## Chevrel-phase Mo$_{6}$NiTe$_{8}$ [P$\bar{1}$]
r2SCAN meta-GGA results
shear modulus: 24 GPa
Young's modulus: 62 GPa

## ScH$_{2}$Br [Pca2$_{1}$]
r2SCAN meta-GGA results
shear modulus: 17 GPa
Young's modulus: 42 GPa

## KNa7(C2O4)4 [P1]
r²SCAN+rVV10 results
shear modulus: 17 GPa
Young's modulus: 44 GPa

## PuLuO$_{4}$ [Fddd]
r2SCAN meta-GGA results
shear modulus: 71 GPa
Young's modulus: 191 GPa

## FeNiSi4 [P4/mmm]
r2SCAN meta-GGA results
shear modulus: 73 GPa
Young's modulus: 194 GPa

## Ni$_{3}$Fe [Pmmn]
r2SCAN meta-GGA results
shear modulus: 97 GPa
Young's modulus: 252 GPa

## AgGa$_{2}$O$_{4}$H [Pmn2$_{1}$]
r2SCAN meta-GGA results
shear modulus: 50 GPa
Young's modulus: 133 GPa

## CdGa2Se4 [R3]
r²SCAN+rVV10 results
shear modulus: 18 GPa
Young's modulus: 46 GPa

## Ta$_{2}$TiO$_{6}$ [P4$_{2}$/mnm]
r2SCAN meta-GGA results
shear modulus: 93 GPa
Young's modulus: 244 GPa

## AlNi$_{4}$Mg$_{12}$Ca$_{2}$LiO$_{20}$ [C2/m]
r²SCAN+U+rVV10 results
shear modulus: 121 GPa
Young's modulus: 293 GPa

## IrRuBaB$_{2}$ [C2/c]
r2SCAN meta-GGA results
shear modulus: 61 GPa
Young's modulus: 162 GPa

## BiVWO7 [P-1]
r²SCAN+rVV10 results
shear modulus: 49 GPa
Young's modulus: 120 GPa

## Ag$_{2}$S$_{3}$ [C2/c]
r²SCAN+rVV10 results
shear modulus: 18 GPa
Young's modulus: 48 GPa

## In$_{3}$AgTeSe$_{4}$ [P1]
r²SCAN+rVV10 results
shear modulus: 15 GPa
Young's modulus: 40 GPa

## Co$_{2}$Sr$_{5}$N$_{4}$ [P4/ncc]
r2SCAN meta-GGA results
shear modulus: 28 GPa
Young's modulus: 73 GPa

## Al$_{6}$Ca$_{2}$SrC$_{6}$ [P$\bar{3}$m1]
r2SCAN meta-GGA results
shear modulus: 114 GPa
Young's modulus: 264 GPa

## SrSiC$_{3}$ [P6/mmm]
r2SCAN meta-GGA results
shear modulus: 64 GPa
Young's modulus: 161 GPa

## ZnNdCsTe$_{3}$ [Cmcm]
r2SCAN meta-GGA results
shear modulus: 10 GPa
Young's modulus: 25 GPa

## LiSiSe$_{2}$ [P2/c]
r²SCAN+rVV10 results
shear modulus: 19 GPa
Young's modulus: 47 GPa

## CsBiTe2 [R-3m]
r²SCAN+rVV10 results
shear modulus: 16 GPa
Young's modulus: 40 GPa

## Zr$_{20}$ThLu$_{6}$C$_{26}$ [Fm$\bar{3}$m]
r2SCAN meta-GGA results
shear modulus: 135 GPa
Young's modulus: 328 GPa

## Mn3Co2As5 [P63/mmc]
r2SCAN meta-GGA results
shear modulus: 52 GPa
Young's modulus: 129 GPa

## Sm$_{2}$Pr$_{3}$Ge$_{3}$ [I4cm]
r2SCAN meta-GGA results
shear modulus: 29 GPa
Young's modulus: 71 GPa

## Ga$_{9}$As$_{8}$N [P1]
r2SCAN meta-GGA results
shear modulus: 50 GPa
Young's modulus: 124 GPa

## MoHg$_{3}$Mg$_{8}$SbTe$_{11}$ [P1]
r²SCAN+rVV10 results
shear modulus: 11 GPa
Young's modulus: 30 GPa

## GeAsS$_{3}$F [C2/m]
r²SCAN+rVV10 results
shear modulus: 11 GPa
Young's modulus: 29 GPa

## NiAc$_{2}$N [Cmcm]
r2SCAN meta-GGA results
shear modulus: 34 GPa
Young's modulus: 88 GPa

## V$_{2}$LiSbOF$_{14}$ [Cc]
r²SCAN+U+rVV10 results
shear modulus: 15 GPa
Young's modulus: 35 GPa

## ordered Ge$_{0.375}$Si$_{0.625}$ [P$\bar{3}$m1]
r²SCAN+rVV10 results
shear modulus: 63 GPa
Young's modulus: 154 GPa

## MgPb$_{2}$CaTe$_{2}$O$_{12}$ [I4$_{1}$md]
r²SCAN+rVV10 results
shear modulus: 58 GPa
Young's modulus: 153 GPa

## β-Mn-type Al$_{2}$Mo$_{3}$C
r2SCAN meta-GGA results
shear modulus: 91 GPa
Young's modulus: 241 GPa

## YZr11N16 [Pm]
r2SCAN meta-GGA results
shear modulus: 89 GPa
Young's modulus: 232 GPa